{"compound": "MnGeO₄", "space_group": "Cmmm", "method": "HSE06", "calculated band gap [eV]": 2.16}